Calculated properties

## Pd6AuBi (Fm-3m), (111) surface
RPBE results
RPBE ΔE_ads(*O): 1.80 eV
E_ads of OH (RPBE): 0.92 eV
RPBE-calculated ΔE_ads(O) − ΔE_ads(OH): 0.88 eV